DFT results

## Ni6Pd2CoFe3 in Pm, Co(Pd)^× (next to 4 Fe, 6 Ni and 2 Pd), supercell of 24 atoms
DFT (r2SCAN) results
DOS within ~0.4 eV of EF: 0.559 states/eV per atom
spin polarization ratio near the Fermi energy: -49.42 %
total spin magnetic moment of the cell: 33.92 μ_B
highest spin moment of any atom: 3.251 μ_B

## MgBeHg8S4Se6 in C2
MS-PBEl results
remark: doubtful: it includes the strain energy of another functional's geometry
alloy formation enthalpy from the Imm2 parent compounds MgHg4S2Se3 and BeHg4S2Se3: -9.279 meV atom⁻¹

## Al3Ga3PAs5 in Pmm2
DFT (r2SCAN) results
cell parameter a: 3.988 angstrom
b-axis length: 11.97 angstrom
lattice parameter c: 5.628 angstrom

## L12 GaFe3, Hg(Ga), dopant: Hg, 12.5%
HLE17 results
DOS within ~0.4 eV of EF: 0.617 states/eV per atom
spin polarization ratio near the Fermi energy: -56.06 %
total spin magnetic moment of the cell: 60.41 μ_B
highest spin moment of any atom: 2.637 μ_B

## L12 Pt3Mn in Pm-3m, Li(Mn), 1 out of 8
DFT (r2SCAN) results
cell parameter a: 3.901 angstrom
avg. dopant–NN distance (12 neighbors): 2.748 angstrom
change in average atomic volume: -0.608 %

## VMgSiO5 in Cc, Vac(Mg)^×, supercell of 32 atoms
DFT (PBEsol) results
computed largest spacing between adjacent energy levels near the Fermi level: 1.937 eV
computed E_LUMO − E_HOMO: 0.029 eV

## Sn2TeS6 in P-31m, sheet, 2 layers
DFT-LDA results
EA: 5.12 eV

## Pb4MgS5 in C2/m, Al(Pb) (site 1 of 2), 1 out of 12
r2SCAN+rVV10 results
substitution energy: 0.06 eV